Computed values

Calculations on α-PbO2-type germanium dioxide with r2SCAN yield a calculated density of 6.315 g cm⁻³, a mean nearest-neighbor separation of 1.869 angstrom, a cell parameter a of 4.318 angstrom, a b of 5.333 angstrom, a unit cell dimension c of 4.780 angstrom and a mean bond length at the Ge site for 6-fold coordination of 1.896 angstrom. Measurements on GeO2 (tetragonal, P42/mnm) find a density of 6.28 g/cm³ (single crystal). Calculations on P_Al^0 (site 3 of 3) in ordered In0.25Al0.75P0.75As0.25 (No. 8) (48-atom supercell) with DD-r2SCANH yield a computed maximum gap around the Fermi energy of 1.130 eV and a computed HOMO-LUMO gap of 0.874 eV.